At the r2SCAN + SOC level, n-type conduction in MgCa₂O₃ [Immm] shows a (PF/τ)_max (300 K) of 9.4 ×10¹⁰ W/(m K² s), a (PF/τ)_max (600 K) of 32 ×10¹⁰ W/(m K² s) and a (PF/τ)_max (900 K) of 60 ×10¹⁰ W/(m K² s).